First-principles data

| compound | symmetry | system | functional | remark | result |
|---|---|---|---|---|---|
| Si-H cleavage by H2O(l) in Si(SiH₃)(OH)₂-H (cluster model for Si) | - | 3 further explicit waters, in pure water, associative path | ωB97M-V/C-PCM//B3LYP-D4 | this method missed its lab check; the change with temperature is unreliable | decadic logarithm of the Eyring–Polanyi rate per bond in s⁻¹ at 80 °C in neat water -3.4; decadic logarithm of the Eyring–Polanyi rate per bond in s⁻¹ at 160 °C in neat water -2.0 |
| β-Si₃N₄ | - | complex formed by H in an interstitial position and C substituting for Si, net spin 0 μB at charge -1 and 1 μB at charge -2 | r2SCAN + one-dimensional multiphonon theory with HSE06 coupling | it has rearranged away from the named sites; one charge is never the lowest (negative U); one vibration describes it poorly; other routes probably dominate; such values missed their lab check badly, and real capture can be far faster | direct multiphonon hole capture cross-section at room temperature, charge state -2 1.5e-24 cm² |
| polar orthorhombic (Pca21) HfO2 with Mg on 3.12% of the cation sites and compensating vacancies on 1.56% of the O sites | - | (111) film at +3% biaxial strain, one quasi-random Hf31MgO63 cell, lowest unconstrained path found for polarization reversal in 32 formula units | DFT (LDA) | not checked against measurements | switching barrier Eb 15.6 meV per formula unit |
| clean (0001) face of Al₂O₃ in the alpha phase | - | F atom (bonded to Mo; F-Mo 1.83 Å; one of 3 alike) of intact adsorbed MoF6, coverage 0.73 per nm² | r2SCAN ΔSCF on r2SCAN+rVV10 geometries | not checked against measurements; partly dissociated, with a bond stretched by over 18%; at best metastable, as a reacted form is lower; a bond of the surface opens | F 1s binding-energy shift excluding final-state relaxation, relative to F bound to Mo in gaseous MoF₆ -1.15 eV |
| gas-phase DEA process e⁻ + Ir(SiH₃) → Ir + SiH₃⁻ | - | - | B2GP-PLYP-D3(BJ)//ωB97X-D3(BJ) | not checked against measurements | 0 K thermochemical threshold energy 1.89 eV |
| hexagonal Zr₄Al₃ | P6/mmm, No. 191 | jump of one matrix zirconium atom into an adjacent vacant zirconium site, 2.58 Å jump with fractional vector 0, 0, 0.48, from the 2e Zr site to an equivalent one | DFT-r2SCAN | not checked against measurements; not relaxed in its magnetic state | migration barrier 0.19 eV |
| cubic CoSi₂ | Fm3̄m, No. 225 | random substitution of silicon by boron, 5.8 per 100 lattice sites, or 9% of the Si sites | DFT-PBEsol | many defects may have changed form on relaxing | N(EF) 0.32 states/(eV atom) |
| hexagonal MgB₂ | - | - | DFT-r2SCAN | not checked against measurements | aa component of the squared intraband plasma frequency, (ħω_p,aa)² 52.9 eV²; squared Drude plasma frequency (ħω_p)² along c 45.8 eV² |
| gas-phase dissociative ionization e⁻ + AlMe(SiMe3) → AlMe⁺ + SiMe3 + 2 e⁻ | - | - | B2GP-PLYP-D3(BJ)//ωB97X-D3(BJ) | not checked against measurements | 0 K thermochemical threshold energy 9.10 eV |
| wurtzite-type Al₀.₇₅Sc₀.₂₅N doped with beryllium on 4.17% of the cation sites and oxygen on 4.17% of the anion sites | - | stress-free, one quasi-random Al34Sc12Be2N46O2 cell | DFT (LDA) | - | static dielectric constant perpendicular to c at fixed strain 9.33; static k value along c at fixed strain 12.73 |
| gaseous TaMeCl⁻ | - | triplet, anion of: chloro(methyl)tantalum | ωB97X-D3(BJ) | a ground state's spin is unsure | Hirshfeld charge of the tantalum atom -0.23 e; charge on the methyl ligand from Hirshfeld population analysis -0.39 e; Hirshfeld charge of the chlorine atom -0.38 e; Hirshfeld spin density on Ta 1.95; methyl Hirshfeld spin population 0.03; Hirshfeld spin density on Cl 0.02 |
| (101) surface of α-cristobalite SiO₂ with a single-silanol density of 4.9 nm⁻² | - | C atom (bonded to H and 3 C; one of 3 alike) of intact adsorbed La(iPrCp)3, coverage 0.61 per nm² | PBEsol ΔSCF on r2SCAN+rVV10 geometries | its lab check passed, but had no case like this | C 1s BE (vs. E_vac of the adsorbate-free surface, one-point calibration to experiment) 290.12 eV |